Simulation summary

| crystal | method | remark | index of refraction at 1550 nm |
|---|---|---|---|
| amorphous Sb16Te44Se40 | r2SCAN with HSE06's shift | a learned potential made the glass | 4.329 |
| amorphous Sb40Se33Te27 | r2SCAN with HSE06's shift | a learned potential made the glass | 3.976 |
| amorphous As28Ga12Ge11Se49 | r2SCAN with HSE06's shift | a learned potential made the glass | 2.993 |
| amorphous Si39Ge25S36 | r2SCAN with HSE06's shift | a learned potential made the glass | 3.055 |